r²SCAN+rVV10 gives an F atom (in C5HF6O2; bonded to C; F-C 1.31 Å; one of 2 alike) of reacted hexafluoroacetylacetone (enol) (split into C5HF6O2 (on Ga and N) and H (on N)) on bare GaN(10-10) (coverage 1.01 per nm²) (remark: other products may be lower) a Δz above the uppermost heavy atom of the adsorbate-free surface of 3.7 Å.
r²SCAN+rVV10 gives a C atom (in C8H21N2Si; bonded to N and 3 C; C-N 1.48 Å, C-C 1.53 Å) of reacted SiH2(NHtBu)2 (split into C8H21N2Si (on Si) and H (on Si)) on bare Si(100), with buckled dimers (p(2×2)) (coverage 0.42 per nm²) (remark: other products may be lower) a Δz above the uppermost heavy atom of the adsorbate-free surface of 3.3 Å.
r²SCAN+rVV10 predicts that a Cl atom (bonded to Ta; Cl-Ta 2.43 Å) of intact adsorbed TaCl5 on bare Al(111) (coverage 0.91 per nm²) has a Δz above the uppermost heavy atom of the adsorbate-free surface of 2.7 Å.